HSE12s gives a gold-on-copper substitution (Au_{Cu}) (site 5 of 5) in Al3Cu8Ni [C2] (substituted fraction x = 1/32) a mean density of states in a window of roughly ±0.4 eV centred on E_F of 0.259 states/eV per atom.

rVV10 gives a germanium-on-gallium substitution (Ge_{Ga}) (12-fold site) in Ga5IrHf [P4/mmm] (Ge doping level: 20%) a mean density of states in a window of roughly ±0.4 eV centred on E_F of 0.361 states/eV per atom.

DFT (LDA) gives N substituting for O (2-fold site) in Ba5V5O14 [P-3m1] (1 in 14) a mean density of states in a window of roughly ±0.4 eV centred on E_F of 0.369 states/eV per atom, a DOS spin polarization near E_F of 40.63 %, a net spin magnetisation per cell of 4.04 μ_B and a largest on-site spin moment of 1.532 μ_B.

DFT-HSE06 predicts that neutral interstitial boron (B_{i}) in Pt9RuMg2 [P4/mmm] (24-atom simulation cell) has a mean density of states in a window of roughly ±0.4 eV centred on E_F of 0.616 states/eV per atom.

DFT-HSE06 predicts that a neutral Sc vacancy in LaSc2NO2 [P-3m1] (24-atom cell) has a mean density of states in a window of roughly ±0.4 eV centred on E_F of 0.154 states/eV per atom.

r²SCAN+D3(BJ)-ATM+SOC predicts that a neutral Hf vacancy in HfZrTi3N5 [R3m] (40-atom cell) has a mean density of states in a window of roughly ±0.4 eV centred on E_F of 0.353 states/eV per atom.

r²SCAN+rVV10 gives a tin-on-gallium substitution (Sn_{Ga}) (site 2 of 2) in BiGa2Sr5 [I4/mcm] (Sn doping level: 25%) a mean density of states in a window of roughly ±0.4 eV centred on E_F of 0.694 states/eV per atom.

DFT (LDA) predicts that a rhenium-on-cobalt substitution (Re_{Co}) in Co3Si [P63/mmc] (substituted fraction x = 1/18) has a mean density of states in a window of roughly ±0.4 eV centred on E_F of 1.315 states/eV per atom.

DFT-HSE06 gives Ge substituting for C (next to 6 Cr) in TaCrGaC [P-3m1] (1 in 8) (remark: doubtful: the cells may be in different spin or electronic states, so their differences needn't come from the stated change) a mean density of states in a window of roughly ±0.4 eV centred on E_F of 0.269 states/eV per atom.

rev-vdW-DF2 gives an arsenic-on-sulfur substitution (As_{S}) (next to 2 Sc and 1 Ta) in TaScS4 [P2/m] (substituted fraction x = 1/16) a mean density of states in a window of roughly ±0.4 eV centred on E_F of 0.271 states/eV per atom.

DFT-HSE06 predicts that neutral silver on the silicon site (Ag_{Si}) in AgSrSi [P63/mmc] (24-atom simulation cell) has a mean density of states in a window of roughly ±0.4 eV centred on E_F of 0.389 states/eV per atom.

optB88-vdW gives an iodine-on-sulfur substitution (I_{S}) in SnHfS2Te2 [P-3m1] (substituted fraction x = 1/8) a mean density of states in a window of roughly ±0.4 eV centred on E_F of 0.313 states/eV per atom.

PBEsol+D3(BJ) predicts that Bi4Mg4CaBa [Cmmm] has a mean density of states in a window of roughly ±0.4 eV centred on E_F of 0.114 states/eV per atom.

DFT-r2SCAN gives manganese distannide (MnSn2) [I4/mcm] a mean density of states in a window of roughly ±0.4 eV centred on E_F of 0.505 states/eV per atom, a DOS spin polarization near E_F of -20.64 % and a largest on-site spin moment of 2.898 μ_B. Experiment gives it an ordered moment of 2.33 μB (tetragonal, for Mn, 4.2 K).

N12 gives W2B3 [Imm2] a mean density of states in a window of roughly ±0.4 eV centred on E_F of 0.290 states/eV per atom.

DFT-r2SCAN gives Zr substituting for Ti (7-fold site) in Ti2PdNiSi4 [Pm] (1 in 8) a mean density of states in a window of roughly ±0.4 eV centred on E_F of 0.388 states/eV per atom.